Simulation summary

With r2SCAN+rVV10, we obtain for one HF molecule in compacted SiO$_{2}$ glass (at the transition state in the bottleneck of one simulation cell, within a ring of 10 Si and 10 O, centered 1.87 Å from the nearest atom of the unperturbed glass, shortest contact H···O 1.58 Å) (remark: the glass is a bond-switching model) a highest harmonic vibrational wavenumber of the guest in the rigid glass of 3370 cm-1, a harmonic vibrational frequency of the guest's 2nd highest mode with the glass atoms frozen of 930 cm-1, a 3rd highest harmonic frequency from the guest-only partial Hessian of 660 cm-1, a 4th largest harmonic wavenumber of the guest species with the host immobilized of 340 cm-1 and a 5th largest harmonic wavenumber of the guest species with the host immobilized of 160 cm-1.